First-principles data

DFT-HSE06 gives W3VSi4 (space group Pmmm) a calculated band gap of 0.00 eV.